Within r²SCAN, the (101) surface of Ti2(CN2)N2 [Immm] is found to have a VBM depth below vacuum of 5.95 eV. Within r2SCAN+U, a BaMnS2O8(10-12) slab [P321, No. 150] is found to have a VBM depth below vacuum of 6.65 eV. Within r2SCAN+rVV10, a Nb2Ra2O7(0 1 0) slab [Cmc21, No. 36] is found to have a VBM depth below vacuum of 6.68 eV. Within r²SCAN, a vaterite LuBO3(0 1 0) slab [C2/c, No. 15] is found to have a VBM depth below vacuum of 6.41 eV. The (100) surface of Na6Bi2O [C2/m] was studied in r2SCAN+rVV10, where its VBM depth below vacuum equals 3.25 eV. a Mg7TeI12(11-20) slab [R-3, No. 148] was studied in r2SCAN+rVV10, where its VBM depth below vacuum equals 6.44 eV. Within r2SCAN+rVV10, a MgLiNaGeSe4(1 0 0) slab [I-4, No. 82] is found to have a VBM depth below vacuum of 6.20 eV. a MgSO3(11-20) slab [R-3, No. 148] was studied in r²SCAN, where its VBM depth below vacuum equals 6.58 eV. Within r²SCAN, a Zr2CsN3(1 0 3) slab [I4/mmm, No. 139] is found to have a VBM depth below vacuum of 2.48 eV. Within r²SCAN, the (120) surface of CdSnN2 [Pna21] is found to have a VBM depth below vacuum of 4.68 eV. Within r²SCAN, the (001) surface of Li2CaGeO4 [I-42m] is found to have a VBM depth below vacuum of 5.32 eV. Within r²SCAN, a Mo2V2O11(0 1 0) slab [Pmn21, No. 31] is found to have a VBM depth below vacuum of 8.17 eV. Within r²SCAN, the (011) surface of LiAlF4 [P21/c] is found to have a VBM depth below vacuum of 9.62 eV. Within r²SCAN, an AuNa2KO2(0 0 1) slab [Ibam, No. 72] is found to have a VBM depth below vacuum of 2.59 eV. a GaInTeO6(30-32) slab [P321, No. 150] was studied in r²SCAN, where its VBM depth below vacuum equals 7.47 eV. Within r2SCAN+rVV10, the (0001) surface of alpha-Ga2O3 [R-3c] is found to have a VBM depth below vacuum of 7.04 eV.